carbon (C) in Fd-3m, no. 227, Ti on a lattice site, neutral; r²SCAN + T-matrix (remark: not checked against measurements); lowest resonant phonon-scattering frequency (sharp or broad, from the scattering phase shifts) 7.1 THz
zinc-blende carborundum, In-for-Si substitution, charge -1; r²SCAN + T-matrix (remark: not checked against measurements; the defect's scattering is probably a little low; a charged defect's resonance can depend on the cell's size); lowest resonant phonon-scattering frequency (sharp or broad, from the scattering phase shifts) 4.5 THz
diamond-cubic Ge in Fd-3m, Br on Ge's site, charge +1; PBEsol (partly with r²SCAN force constants) + T-matrix (remark: not checked against measurements; rough, as its electronic state depends on the k-points; the host's gap nearly or wholly closes in this functional); lowest resonant phonon-scattering frequency (sharp or broad, from the scattering phase shifts) 1.3 THz